DFT results

Q: What does PBEsol on HSE06 geometries give for N at an interstitial site in monoclinic zirconium oxide (P2₁/c, #14) (charge 0, spin 1/2, about C1 symmetry, nucleus: Zr with 7 O at 2.10 to 2.32 Å and 1 N at 2.20 Å, 2.2 Å from the atom with the most spin) (remark: this charge is never the stable one)?
A: The ⁹¹Zr quadrupole coupling constant CQ is 16.4 MHz and the N↑ − N↓ in the atom's Voronoi cell is 0.001 electrons.